Compound & Symmetry & Method & Result \\
\hline
cubic O6 Re1 Tc1 & #225 & HSE06 & calculated fundamental gap including spin–orbit effects 0.00 eV \\
TaCu3Po2Se2 & Cmm2 & r2SCAN & band gap E$_{g}$ neglecting spin-orbit coupling (r2SCAN) 1.09 eV \\